formula  system  functional  remark  result
freestanding (210)-oriented antipolar Pbca HfO$_{2}$ thin film with a thickness of 7 cation layers  clean slab, indexed to a 10.0 × 5.2 × 5.0 Å bulk cell  r2SCAN+rVV10  not checked against measurements  layer-resolved ECoN, cation layer 7 from the higher-E$_{vac}$ surface 5.3
polar o-phase (Pca21) Hf$_{0.5}$Zr$_{0.5}$O$_{2}$ (011) film with 8 layers of metal ions and vacuum on both sides  [001] polar axis, Hf and Zr on alternating atomic planes, H$_{2}$O adsorbed on both surfaces at 4 per 37 Å² each  r2SCAN+rVV10  not checked against measurements  ECN of cation layer 7 from the P+ surface 6.6; ECN of cation layer 8 from the P+ surface 6.5
polar o-phase (Pca21) ZrO$_{2}$ (011) film with 8 layers of metal ions and vacuum on both sides  polar axis along c, under -3% biaxial strain, 1 OH⁻ adsorbed on the positive surface and 1 H⁺ on the negative surface per 36 Å² cell  r2SCAN+rVV10  not checked against measurements; it may have no barrier to the lower form; only metastable  ECN of cation layer 7 from the P+ surface 6.8; ECN of cation layer 8 from the P+ surface 5.7